First-principles data

r2SCAN+D3(BJ) predicts that AgCoCl3 (Cmc21) (remark: not the ground state; doubtful: two programs disagree under rVV10) has an average electron effective mass of 3.30 m_0.

DFT (PBEsol) gives the CaZnIn(10-10) surface (P-62m) (6.3 Å thick film) (remark: doubtful) a density of states within about 0.2 eV of the Fermi energy of 0.848 states/eV per atom.

r2SCAN meta-GGA predicts that neutral antisite Si on the Ge sublattice (site 6 of 7) in ordered Sn0.5Ge0.4375Si0.0625 (P3m1) (48-atom supercell) (remark: doubtful) has a density of states within about 0.4 eV of the Fermi energy of 0.130 states/eV per atom.

DFT (PBEsol) predicts that Ge substituting for Co in B2 CoGa (Pm-3m) (1 in 16) has a density of states within about 0.4 eV of the Fermi energy of 0.565 states/eV per atom, a near-EF spin polarization of 7.67 %, a net μ_spin per cell of 4.709 Bohr magnetons and a largest on-site spin moment of 0.435 Bohr magnetons.

mBEEF gives a neutral Al-site vacancy (site 1 of 2) in In4GaAl2As7 (P1) (28-atom simulation cell, with respect to the elemental phases) (remark: doubtful: it includes the strain energy of another functional's geometry) a ΔEf of 4.41 eV.

r2SCAN meta-GGA predicts that AgSbSe3 (C2/m) has a density of states within about 0.4 eV of the Fermi energy of 0.413 states/eV per atom.

HSE06 hybrid DFT predicts that K2RuO2F4 (C2/m) has a computed largest energy gap near the Fermi level of 3.126 eV and a computed E_LUMO − E_HOMO of 3.126 eV.

DFT (PBEsol) predicts that neutral antisite In on the Cu sublattice in YCuIn5 (P4/mmm) (28-atom simulation cell, with respect to the elemental phases) has a ΔEf of 1.03 eV.

PET-MAD-S 1.6 (machine-learned potential) gives Sc-site Hf in NaCl-type scandium monosulfide (1 in every 16 substituted) a substitution energy E_sub of 1.51 eV.

DFT-LDA predicts that a neutral Co vacancy (12-fold site) in Co6ZrSi4 (P-6m2) (33-atom cell, from the pure elements) (remark: doubtful: it includes the strain energy of another functional's geometry) has a ΔEf of 1.89 eV.

mBEEF predicts that the Sc2SbS(11-20) surface (R3m) (3.7 Å thick film) has a density of states within about 0.2 eV of the Fermi energy of 0.626 states/eV per atom.

N12 predicts that the (010) surface of PbCdSn2Te4 (C2/m) (11.1 Å film) (remark: doubtful: it includes the strain energy of another functional's geometry) has a surface formation energy of 0.18 J/m^2.

DFT (PBEsol) predicts that the ordered Mg0.4Zn0.6Te(100) surface (I-4m2) (4.4 Å thick film) has a surface formation energy of 0.29 J/m^2.

r2SCAN meta-GGA gives Ge2SbSe3 (P21/m) a computed band gap Eg of 0.00 eV.

SG4 gives the CuSn2(001) surface (Pnma) (17.6 Å thick film) a workfunction of 4.28 eV.

HISS+SOC gives CuAgRhI6 (R3) a computed band gap Eg of 0.00 eV.